| compound | case | functional | remark | result |
|---|---|---|---|---|
| an isolated pair of neutral Be and Pd atoms | lowest electronic state found, head-on collision, by centre-of-mass energy | scalar-relativistic ωB97M-V | not checked against measurements | classical turning point at 1 eV 1.441 Å; classical turning point at 3 eV 1.353 Å; classical turning point at 10 eV 1.186 Å; classical turning point at 30 eV 0.993 Å; classical turning point at 100 eV 0.764 Å; classical turning point at 300 eV 0.549 Å |
| an isolated pair of neutral Au and Tl atoms | lowest electronic state found, head-on collision, by centre-of-mass energy | scalar-relativistic CCSD(T) | not checked against measurements; lacks spin-orbit coupling, which matters here | classical turning point at 1 eV 2.046 Å; classical turning point at 3 eV 1.965 Å; classical turning point at 10 eV 1.803 Å; classical turning point at 30 eV 1.593 Å; classical turning point at 100 eV 1.320 Å |
| isolated neutral Ar–As diatomic system | lowest electronic state found, head-on collision, vs. center-of-mass energy | scalar-relativistic LDA | not checked against measurements | classical turning point at 1000 eV 0.522 Å; classical turning point at 3000 eV 0.3487 Å |
| isolated neutral O–Co diatomic system | lowest electronic state found, head-on collision, vs. center-of-mass energy | scalar-relativistic ωB97M-V | not checked against measurements | classical turning point at 1 eV 1.253 Å; classical turning point at 3 eV 1.204 Å; classical turning point at 10 eV 1.094 Å; classical turning point at 30 eV 0.936 Å; classical turning point at 100 eV 0.725 Å; classical turning point at 300 eV 0.549 Å |